Calculated properties

Q: What does r2SCAN give for La4YMg3 in P4/mmm?
A: The elastic stiffness constant C11 is 51.1 GPa, the elastic stiffness constant C12 is 23.7 GPa, the elastic stiffness constant C13 is 27.6 GPa, the elastic stiffness constant C33 is 40.7 GPa, the elastic stiffness constant C44 is 33.3 GPa and the elastic stiffness constant C66 is 33.3 GPa.